DFT results

formula, symmetry, case, method, remark, result
Li₂Co₃NbO₈, "R-3m, No. 166", "Cd_{Co} defect, 1 in 6", GGA-PBE, -, net magnetic moment of the simulation cell (spin only) 1 Bohr magnetons; highest spin magnetic moment among all atomic sites 0.259 Bohr magnetons
Ti₅SiN₈, "I-4, No. 82", "Nᵢ[0] defect, 28-atom cell", r²SCAN, doubtful, net magnetic moment of the simulation cell (spin only) 1 Bohr magnetons
Pb5HfTi4O15, Cm, "neutral Pb vacancy (site 4 of 5), 25-atom cell", r2SCAN+rVV10, "doubtful: the moment doesn't fit the electron count, so bands are partly filled on this k-mesh", net magnetic moment of the simulation cell (spin only) 0.591 Bohr magnetons; highest spin magnetic moment among all atomic sites 0.121 Bohr magnetons
B1 yttrium nitride, -, "V_{Y}[0] defect, 32-atom cell", GGA-PBE, "doubtful: the moment doesn't fit the electron count, so bands are partly filled on this k-mesh", net magnetic moment of the simulation cell (spin only) 1.791 Bohr magnetons; highest spin magnetic moment among all atomic sites 0.212 Bohr magnetons
SnGe2Si3N8, C2, "Ga substituting for Si (site 2 of 2), 1 in 6", r²SCAN, -, net magnetic moment of the simulation cell (spin only) 1 Bohr magnetons; highest spin magnetic moment among all atomic sites 0.465 Bohr magnetons
ordered Sc₀.₁₂₅Al₀.₈₇₅N, "Cm, No. 8", "Hg_{Al} defect (site 3 of 5), 7.14% Hg", GGA-PBEsol, -, net magnetic moment of the simulation cell (spin only) 1 Bohr magnetons; highest spin magnetic moment among all atomic sites 0.188 Bohr magnetons
Mg2PBr, R3m, "Si substituting for P, 1 in 7", HSE, -, net magnetic moment of the simulation cell (spin only) 1 Bohr magnetons; highest spin magnetic moment among all atomic sites 0.218 Bohr magnetons
MoSSe, P-6m2, "P substituting for Se, 1 in 8", optB86b-vdW, doubtful, net magnetic moment of the simulation cell (spin only) 0.001 Bohr magnetons; highest spin magnetic moment among all atomic sites 0.000 Bohr magnetons
ScSi₂TaO₈, "I-4m2, No. 119", "Sc_{Ta}[0] defect, 48-atom cell", GGA-PBEsol, "doubtful: the moment doesn't fit the electron count, so bands are partly filled on this k-mesh", net magnetic moment of the simulation cell (spin only) 1.816 Bohr magnetons; highest spin magnetic moment among all atomic sites 0.112 Bohr magnetons
β-silicon nitride, "P6₃/m, No. 176", "Al_{Si} defect, 16.7% Al", HSE06+D3(BJ), doubtful, net magnetic moment of the simulation cell (spin only) 0.994 Bohr magnetons
ordered Hf₀.₇₅Zr₀.₂₅O₂, "Amm2, No. 38", "substitutional vanadium on the Hf site (site 2 of 2), 1 in 6", LAK, -, net magnetic moment of the simulation cell (spin only) 0.999 Bohr magnetons; highest spin magnetic moment among all atomic sites 0.986 Bohr magnetons
ordered Sc₀.₆₂₅In₀.₃₇₅N, "Cm, No. 8", "Cd_{In} defect (site 1 of 3), 1 in 6", GGA-PBE, doubtful, net magnetic moment of the simulation cell (spin only) 0.172 Bohr magnetons; highest spin magnetic moment among all atomic sites 0.024 Bohr magnetons
InAlN2, Cm, "C substituting for N (site 2 of 6), 1 in 18", GGA-PBE, -, net magnetic moment of the simulation cell (spin only) 1 Bohr magnetons; highest spin magnetic moment among all atomic sites 0.351 Bohr magnetons
Zn₃TeO₆ (zinc orthotellurate), "R3, No. 146", "V_{Te}[0] defect, 40-atom cell", r²SCAN, -, net magnetic moment of the simulation cell (spin only) 6 Bohr magnetons
In₂CS, "P3m1, No. 156", "S_{In}[0] defect (4-fold site), 36-atom cell", r²SCAN, -, net magnetic moment of the simulation cell (spin only) 1 Bohr magnetons; highest spin magnetic moment among all atomic sites 0.141 Bohr magnetons
CuAu-ordered Ga₀.₅Al₀.₅N, -, "V_{N}[0] defect, 32-atom cell", AM05, -, net magnetic moment of the simulation cell (spin only) 0.926 Bohr magnetons; highest spin magnetic moment among all atomic sites 0.080 Bohr magnetons